First-principles data

reaction Al(N(CH3)2)3* → Al(N(CH3)2)2* + N(CH3)2* on Al-terminated RuAl(100) precovered with 3.1 N(CH3)2 per nm², surface cell area 1.61 nm² by rev-vdW-DF2 (remark: this method missed its lab check on clean surfaces' barriers; the layer rearranges into a higher form than its reference, and a lower one may exist; the search may have missed a lower arrangement of the layer; any barrier to entering the layer is left out) => E$_{TS}$ − E(gas-phase reactant) -1.47 eV
single Mo adatom at a triangular-microfacet step edge (B step) on the (111) face of Pd by transition-state theory on RPBE with PBEsol's prefactor (remark: the same calculation in r2SCAN+rVV10 missed its lab check on barriers; the adatom is metastable, as it's lower once it enters or rearranges the surface; functionals disagree on its spin; the slab's magnetism may be an artefact; the prefactor is assumed, and may be tenfold off; only a scale, as the barrier is under 3 kT) => exchange-mediated step-descent rate per path, 250 °C 4.5e+11 s⁻¹, exchange-mediated step-descent rate per path, 400 °C 7.5e+11 s⁻¹
third transition state in the aqueous cleavage of the Si-O bond of SiF$_3$-OSiH$_3$ (a cluster model of SiO$_2$) by H$_2$O$_2$, with the O-O bond of H$_2$O$_2$ kept intact, 3 further explicit waters, etchant at 1 mol/L, associative path; at this point: Si-O forms and H transfer by ωB97M-V/SMD//B3LYP-D4 => Wiberg bond order between the central Si and the leaving O 0.49, partial charge on the central Si from IAO population analysis 1.97 e, IAO charge q(O) of the leaving atom -0.91 e, Wiberg bond order of the Si–O bond being formed 0.17
Ni in Fm$\bar{3}$m, no. 225, (5 $\bar{1}$ 1) face, unreconstructed (100) vicinal by RPBE on rescaled PBEsol geometries (remark: not checked against measurements) => surface energy per unit area 2.04 J m⁻²
(Be, Ge) co-doped layered hexagonal AlN with 12.5% Be and 12.5% Ge on the cation sites, layers held flat, fully relaxed, single Al$_{36}$Be$_6$Ge$_6$N$_{48}$ SQS by LDA (remark: not checked against measurements) => a lattice parameter 3.224 Å, lattice parameter c 4.203 Å
Ti/Cu(111) (single adatom, 1.5% biaxial compression) by r2SCAN+rVV10 => nearest-neighbor Cu distance at the saddle point of the minimum-barrier hop 2.46 Å, elevation above the unadsorbed surface's outermost atom at the activated state of the easiest hop 1.94 Å, Bader charge at the saddle point of the lowest-barrier hop 0.98 e, abs(μ$_{spin}$) on the adatom (Hirshfeld, easiest-hop saddle) 1.90 μ_B
amorphous Ga-Zn oxide (Ga:Zn = 5:1), Zn atom (bonded to 4 O; to 6 O without the defect; 2.60 Å from the defect) at an O vacancy (charge 0; the missing O was bonded to 3 Ga and 1 Zn; nearest metals Ga at 1.4 Å, Ga at 1.8 Å, Zn at 2.6 Å, Ga at 2.8 Å and Ga at 3.5 Å) by HSE06 on r2SCAN geometries (remark: such values missed their lab check; a learned potential made the glass; includes a lasting rearrangement of the glass) => zinc-67 quadrupolar coupling C_Q 14.0 MHz
ZnInGaO4 in R3m, Co on In's site, ordered model, neutral by PBEsol (partly with r2SCAN force constants) + T-matrix (remark: not checked against measurements; the real, disordered material conducts heat much less well) => first (lowest) phonon-scattering resonance frequency, from phase shifts, whether sharp or broad 4.0 THz
Zn2SnO4 (P4122) with Sb on 6.25% of the Zn sites (1.5×10²¹ cm⁻³), periodic array of neutral dopants, site beside 4 O, at the undoped r2SCAN lattice, site symmetry 2 by r²SCAN (remark: not checked against measurements) => fractional change in the c lattice constant if the supercell were relaxed 1.003 %, relative change in lattice parameter perpendicular to c at zero stress 0.768 %, lattice strain Δa/a$_0$ normalised by the number of dopant atoms per unit volume 5.49 Å³, calculated bandgap shift caused solely by the dopants' lattice strain -0.110 eV
bare Ag(111) surface, reaction H2O → OH* + H* (dissociative adsorption), 1.15 nm² surface cell by transition-state theory on r2SCAN+rVV10 (remark: this method missed its lab check on barriers) => log10 r (r in s⁻¹ per free site), from the gas phase at 1 Torr and 100 °C -12.3, log10 r (r in s⁻¹ per free site), from the gas phase at 1 Torr and 200 °C -9.1, log10 r (r in s⁻¹ per free site), from the gas phase at 1 Torr and 300 °C -6.9, log10 r (r in s⁻¹ per free site), from the gas phase at 1 Torr and 400 °C -5.3, log₁₀ of the first-order rate constant for reaction from the adsorbed state, in s⁻¹, at 100 °C -7.7, log₁₀ of the first-order rate constant for reaction from the adsorbed state, in s⁻¹, at 200 °C -3.6
monoclinic ZrO$_2$, complex of an oxygen monovacancy and a titanium-on-zirconium substitution, ground-state configuration in each charge state by DD-r2SCAN (remark: the supercell may bias an open shell's anisotropy; not checked against measurements) => lowest eigenvalue of the elastic dipole tensor in charge state 0 (positive for lattice expansion) -8.4 eV, median of the three elastic dipole tensor eigenvalues for the defect with charge 0 (positive when the crystal tends to expand) -4.8 eV, highest principal component of the elastic dipole tensor, P$_{max}$ (charge state 0, positive for expansion of the host) -3.1 eV
reaction Al(CH$_3$)$_2$Cl$_2$* + Cu* → Al(CH$_3$)Cl$_2$* + Cu(CH$_3$)* on Al/Cu-terminated η2-CuAl(001) (axes b < c < a) by rev-vdW-DF2 (remark: this method puts whole depositions too far uphill) => ΔE of reaction with adsorbates at infinite separation -0.63 eV
amorphous SiO$_2$ containing one OH for every six silicon atoms (simulated as Si$_{36}$O$_{75}$H$_6$), reaction Si-O + HBr → Si-Br + H-O of one molecule with one Si-O bond, scissile bond of 1.61 Å chosen to give a low-energy product, attacked Si center 4-fold coordinated by O, departing O 2-fold by Si with a bond angle of 141° by rev-vdW-DF2 on r2SCAN+rVV10 geometries (remark: barely checked against measurements; the glass is a bond-switching model; probably about 0.2 eV too low, to judge by coupled cluster on molecules) => reaction barrier measured from the free molecule and the empty glass 1.07 eV, reaction barrier measured from the molecule's most stable state beside the bond 1.11 eV
bare monoclinic HfO2(-111), C atom (in C4H9O; bonded to O and 3 C) of reacted tBuOH (split into C4H9O (on Hf) and H (on O)), coverage 0.76 per nm² by r2SCAN ΔSCF on r2SCAN+rVV10 geometries (remark: not checked against measurements; other products may be lower) => core-level C 1s binding-energy shift (relative to C bonded to O and 3 C in gaseous tBuOH) -0.72 eV, initial-state part of the C 1s shift (relative to C bonded to O and 3 C in gaseous tBuOH) 0.59 eV, final-state (screening) part of the C 1s shift (relative to C bonded to O and 3 C in gaseous tBuOH) -1.31 eV
gaseous Fe(chd)(CO)3⁻, doublet, rearranged, anion of: tricarbonyl(1,3-cyclohexadiene)iron by ωB97X-D3(BJ) => Hirshfeld atomic charge of Fe -0.06 e, Hirshfeld spin population on the Fe atom 0.99
single adatom of Ru at a step of type A (square microfacet) on Re(0001) by transition-state theory on PBEsol with r2SCAN+rVV10's prefactor (remark: the same calculation in r2SCAN+rVV10 missed its lab check on barriers; the prefactor is assumed, and may be tenfold off) => exchange-mediated step-descent rate per path, 25 °C 0.52 s⁻¹, exchange-mediated step-descent rate per path, 100 °C 200 s⁻¹, exchange-mediated step-descent rate per path, 250 °C 190000 s⁻¹, exchange-mediated step-descent rate per path, 400 °C 8.2e+06 s⁻¹
aqueous-phase Si–N bond scission by HF + H$_3$O⁺ in the SiCN model cluster SiF$_3$-N(CH$_3$)SiH$_3$, 3 additional explicit water molecules, 1 M preassociated etchant, associative pathway by LC-ωPBE-D3(BJ)/SMD//B3LYP-D4 (remark: this method missed its lab check; rough, as its top isn't a saddle; ωB97M-V's Si-N barriers are far below those from measured etch rates) => Gibbs energy of activation at 25 °C taken as the largest increase from the reactants or any preceding minimum on or off the reaction path 57.4 kJ mol⁻¹, log10 of the Eyring rate constant per bond (s⁻¹) at 25 °C and 1 M preassociated etchant 2.7
reaction RuCl4* → RuCl3* + Cl* on Ru/Si-terminated CsCl-type RuSi(110) with 16.5 Ru per nm² preadsorbed, in-plane cell area 0.97 nm² by harmonic transition-state theory on r2SCAN+rVV10//rev-vdW-DF2 (remark: the same calculation in rev-vdW-DF2 missed its lab check on clean surfaces' barriers; the program warned about an electronic state; may be too fast, as any rise to the separated fragments isn't counted; may be bound too weakly, as this method favours another spin) => log10 of the reactive sticking coefficient at 300 °C 0.0
the reaction Rh(acac)(cod)* → Rh(acac)* + cod* on Rh(111) precovered with 4.5 C2H5 per nm², 1.57 nm² cell, acac: acetylacetonate, cod: 1,5-cyclooctadiene by r2SCAN+rVV10//rev-vdW-DF2 (remark: the same calculation in rev-vdW-DF2 missed its lab check on clean surfaces' barriers; the slab's lower magnetic state isn't used) => forward activation barrier from the adsorbed reactant 2.51 eV, E$_{TS}$ − E(gas-phase reactant) 1.49 eV
sinoite (Si$_2$N$_2$O), complex of an oxygen-on-nitrogen antisite defect and a fluorine-on-oxygen substitution, charge +1, spin 1/2, about C1 symmetry, nucleus: F with 1 Si at 1.66 Å, part of the defect, 2.15 Å from the atom with the most spin by r2SCAN on HSE06 geometries (remark: this charge is never the stable one) => Voronoi spin population of the atom 0.122 electrons
gaseous phosphorus pentafluoride (PF5), P atom (bonded to 5 F), one molecule in free space by CCSD(T) with a fixed core hole on r2SCAN+rVV10 geometries => ΔE$_B$(P 2p3/2) relative to P bound to 3 H in PH$_3$(g) 7.43 eV
bare Si(100) in the p(2×2) buckled-dimer reconstruction, C atom (bonded to 3 H and Si; one of 3 alike) of intact adsorbed SiMe3(NMe2), adsorbed at a surface density of 0.85 × 10¹⁴ per cm² by PBEsol ΔSCF on r2SCAN+rVV10 geometries (remark: not checked against measurements) => C 1s binding energy shift vs. C bound to 3 H and Si in gas-phase DMATMS -0.09 eV
β-ZrF$_4$ (100) facet, ligand transfer F* + SiCl3(CH3) → Cl* + SiFCl2(CH3), which hands Cl to a top Zr atom (originally bonded to 6 F), 1.54 nm² surface cell by r2SCAN+rVV10 => Bader atomic charge of the reacting zirconium atom in the transition-state structure 2.86 e, Bader atomic charge of the reacting fluorine atom in the transition-state structure -0.81 e, Bader atomic charge of the reacting silicon atom in the transition-state structure 2.96 e, Bader atomic charge of the reacting chlorine atom in the transition-state structure -0.65 e
4H-SiC, complex of a gallium-on-silicon substitution and a boron-on-silicon substitution, 4H polytype, charge 0, on the Si site with 4 C at 1.89 to 1.90 Å, atom: B with 4 C at 1.63 to 2.10 Å, part of the defect by HSE06 ΔSCF on r2SCAN geometries (remark: such values missed their lab check, which had only other elements) => B 1s BE shift referenced to the boron-on-silicon defect with charge -1 0.70 eV
Ta(110) with 7.3 F per nm² on its terrace, etch step *TaOF + *F → TaOF2(g) (the Ta is an adatom, and takes F from the terrace), 1.23 nm² cell by rev-vdW-DF2//r2SCAN+rVV10 (remark: not checked against measurements; its electronic state is in doubt; the open-shell product is less sure) => reaction energy including product desorption 4.30 eV
initially bare Ru(0001), after adsorbing 4.0 I per nm², reaction I(g) → I(surface), 0.76 nm² cell by r2SCAN+rVV10 (remark: this method missed its lab check) => mean differential reaction energy over the range from zero to this coverage -3.83 eV
m-HfO$_2$(001) on a-SiO$_2$, Hf atom (bonded to 5 O at 1.92 to 2.18 Å; 3.6 Å from the defect's centre; 1.2 Å into the monoclinic HfO2 from the interface) at an O vacancy (charge +2; 3.4 Å into the monoclinic HfO2 from the interface) in a stack by PBEsol ΔSCF on HSE06 geometries (remark: atoms' shifts narrowly missed their lab check; one small model of the interface; atoms move off their sites; the defect has rebonded away from its first site; the frozen core made Hf's shifts 21% too large in test molecules) => Hf 4f core-level shift (CLS) referenced to the same atom in the defect-free cell 1.12 eV, Hf 4f initial-state shift referenced to the same atom without the defect 1.13 eV, final-state term of ΔE$_B$(Hf 4f) relative to the same atom in the defect-free model -0.01 eV
amorphous In-Ga-Zn oxide (In:Ga:Zn = 1:2:1), nearest metal to an H on metal at an O vacancy holding one H (charge -1; with two electrons trapped on metals) by r²SCAN (remark: such values missed their lab check; a learned potential made the glass; some sites may ionize in a larger cell; some sites aren't minima in HSE06; some sites include a lasting rearrangement of the glass; most sites are probably less stable than at charge +1) => average absolute value of e²qQ/h (C_Q) for ⁷¹Ga at 15 such sites occupied by gallium 19.6 MHz, smallest magnitude of the ⁷¹Ga quadrupole coupling constant C_Q over 15 sites where the metal is Ga 7.9 MHz, maximum absolute ⁷¹Ga quadrupolar coupling constant C_Q among 15 sites where that atom is Ga 34.2 MHz, 1σ scatter in the magnitude of C_Q(⁷¹Ga) over 15 sites occupied by Ga 7.5 MHz, mean absolute quadrupolar coupling constant C_Q (e²qQ/h) of ⁷¹Ga over the 9 sites with 3 O and 1 H neighbours 21.3 MHz, mean absolute quadrupolar coupling constant C_Q (e²qQ/h) of ⁷¹Ga over the 6 sites with 4 O and 1 H neighbours 16.9 MHz
clean (010) surface of β-Ga$_2$O$_3$, surface Ga atom (bonded to 3 O, and to F of the adsorbate; 0.3 Å below the adsorbate-free surface's top heavy atom; one of 2 alike) beside reacted SiF4 (split into F3Si (on Ga and O) and F (on Ga)), adsorbed at a surface density of 0.73 × 10¹⁴ per cm² by HSE06 ΔSCF on r2SCAN+rVV10 geometries (remark: its lab check passed, but had no case like this; the surface is metastable, as it has a lower form; other products may be lower) => ΔBE(Ga 2p3/2) vs. the substrate peak 0.49 eV
extra Al atom in amorphous sp²-bonded BN, +1 charge state, average over supercells by r²SCAN (remark: the glass is a bond-switching model) => E$_{strain}$(IS) of the amorphous host, migration 1.44 eV
amorphous In-Ga-Zn oxide (In:Ga:Zn = 5:1:3), O atom (bonded to 3 In and 1 Zn; 2.84 Å from the defect) at an O vacancy holding one H (charge -1; as H on metal; the missing O was bonded to 4 In; nearest metals In at 1.7 Å, In at 1.8 Å, In at 2.2 Å, In at 2.4 Å and Zn at 3.2 Å) by r²SCAN (remark: such values missed their lab check; a learned potential made the glass; it may ionize in a larger cell; metals trap two of the electrons, and in HSE06 such forms are almost never as stable as charge +1) => electric quadrupole coupling constant C_Q of the O-17 nucleus 2.65 MHz, asymmetry parameter of the nuclear quadrupole interaction 0.33
titanium interstitial (Ti_i) in the vicinity of the Si(001)–SiO$_2$ interface (structural model 2), 1.0 Å into the Si from interface 1, bonded to 3 O + 1 Si at charge +2, bonded to 3 O + 1 Si at charge -1 by TASK (remark: one site in one model) => +1/-1 trap level above the silicon valence band edge 0.76 eV